tetragonal Ti2Co2In [P4/mbm], (100)-oriented surface, thickness t = 10.5 Å | HISS | E_vac − E_F 3.57 eV